Q: What does harmonic transition-state theory on rev-vdW-DF2 give for the reaction C2H4* → CH2CH* + H* on Ru(0001) (remark: this method missed its lab check on barriers)?
A: The log10 of the rate constant of the forward reaction in s⁻¹ at 200 °C is 11.2, the log10 of the rate constant of the forward reaction in s⁻¹ at 300 °C is 11.6, the log10 of the rate constant of the forward reaction in s⁻¹ at 400 °C is 11.8, the log10 of the reverse rate coefficient in s⁻¹ per surface site at 300 °C, for unit coverages of the reacting species is 7.9 and the base-10 logarithm of the reactive sticking coefficient at 300 °C is 0.0.

Task: estimate the harmonic transition-state theory on r²SCAN+rVV10//rev-vdW-DF2 result for CH₃CO(a) → CH₂CO(a) + H(a) on the Mo(110) facet (remark: the same calculation in rev-vdW-DF2 missed its lab check on barriers).
Answer: log10 of the rate constant of the forward reaction in s⁻¹ at 200 °C 9.0, log10 of the rate constant of the forward reaction in s⁻¹ at 300 °C 9.6, log10 of the rate constant of the forward reaction in s⁻¹ at 400 °C 10.0 and log10 of the reverse rate coefficient in s⁻¹ per surface site at 300 °C, for unit coverages of the reacting species 6.8